DFT results

Ni2RhTe4 (Imma, orthorhombic) / r2SCAN / width of the photon-energy range with hyperbolic dispersion: 0.00 eV / interband ε2 averaged over 800–2500 nm: 35
NiTe2O5 (Pnma, orthorhombic) / r2SCAN+U / 11 component of the elastic stiffness tensor in Voigt notation: 95.6 GPa / 12 component of the elastic stiffness tensor in Voigt notation: 36.9 GPa / 13 component of the elastic stiffness tensor in Voigt notation: 54.8 GPa / 22 component of the elastic stiffness tensor in Voigt notation: 89.9 GPa / 23 component of the elastic stiffness tensor in Voigt notation: 37.3 GPa / 33 component of the elastic stiffness tensor in Voigt notation: 72.6 GPa
InTaF6 (Fm-3m, cubic) / r2SCAN shifted to the HSE06 gap / static refractive index n(0): 1.46 / high-frequency dielectric constant: 2.14 / optical constant n at 589 nm: 1.48 / Abbe value: 30 / direct optical absorption onset E_onset at 1 μm⁻¹: 4.93 eV / calculated absorption onset relative to the band gap: 0.04 eV
KHgTlTe (F-43m, cubic) / r2SCAN+rVV10 / electron density-of-states effective mass: 2.1 m_0 / effective density of states for electrons at T = 300 K: 7.7e+19 cm^-3 / energy separation to the next conduction band: 1.27 eV / hole effective mass: 1.1 m_0 / density of states effective mass of holes: 5.3 m_0 / effective density of states in the valence band at 300 K: 3e+20 cm^-3